[PBEsol on r2SCAN+rVV10 geometries] unsupported (210) nanosheet comprising 8 cationic layers of antipolar Pbca-HfO2, indexing cell 10.0 Å × 5.2 Å × 5.0 Å, H2O uptake of 3 per 73 Å² per side (remark: the same calculation in r2SCAN+rVV10 missed its lab check): surface energy (mean of both faces, relative to the crystal and free H2O at 0 K) = 0.5 J/m2, energy change from the bare film (per H2O taken up, negative if favorable) = -1.798 eV